{"formula": "Ga12Mn(001) surface", "sg": "Im-3", "case": "slab thickness = 11.2 Å", "xc": "HSE06", "remark": "doubtful: it includes the strain energy of another functional's geometry", "surface formation energy [J/m^2]": 0.46}
{"formula": "VTiMnS4", "sg": "Cm", "xc": "PBEsol", "shortest interatomic distance [Å]": 2.252}
{"formula": "ordered Hf0.875Ti0.125C", "sg": "C2/m", "xc": "r2SCAN", "ΔEf [eV atom⁻¹]": -1.11}
{"formula": "rock salt magnesium monoxide", "case": "point defect Nb_Mg, Nb doping level: 12.5%", "xc": "WC", "calculated widest gap in the density of states around EF [eV]": 3.774, "calculated energy gap between occupied and unoccupied states [eV]": 0.000, "observed": "undoped MgO (Fm-3m): band gap = 7.7 eV (direct, optical)"}